First-principles data

PET-MAD-S 1.6+D3(BJ) (machine-learned potential) gives C5P4 [R3c] a volume of 22.7 Å³/atom.